rhombohedral Hf2GaAl3 (R-3m), neutral antisite Hf on the Ga sublattice (HfGa), 24-atom cell by PBEsol -> density of states within about 0.4 eV of the Fermi level 0.487 states/eV per atom
tetragonal Sc2HfZr4Ti (P4/mmm), neutral missing Sc atom (VSc) (next to 4 Hf and 8 Zr), 32-atom cell by PBEsol -> density of states within about 0.4 eV of the Fermi level 1.435 states/eV per atom
tetragonal Fe2Al (001) (I41/amd), 22.3 Å film by PBEsol -> density of states within about 0.2 eV of the Fermi level 0.804 states/eV per atom, spin polarisation near the Fermi level -44.33 %, largest spin moment on one atom 2.296 μB
tetragonal ScZr9In2 (P4/mmm), Cd atom occupying an In lattice site (CdIn), 1 in 8 by LDA -> density of states within about 0.4 eV of the Fermi level 1.143 states/eV per atom
trigonal MgCuS2 (P3m1) by HSE06 -> computed band gap 0.0 eV
CsRbBr2F2 (Cmcm) by HSE06 -> volume 30 Å³ per atom
trigonal HfW2O8 (hafnium tungstate) (P-3m1) by HSE06+D3 -> volume 17 Å³ per atom
La12PdAuIn4 (P-62m) by MACE-MPA-0 (machine-learned potential) -> elastic constant C44 18.54 GPa, highest zone-centre vibration of the computed cell 119.9 cm⁻¹, Poisson's ratio (Hill average) 0.285, longitudinal speed of sound in a polycrystal 2.643 km/s, transverse speed of sound in a polycrystal 1.450 km/s, elastic Debye temperature 151.6 K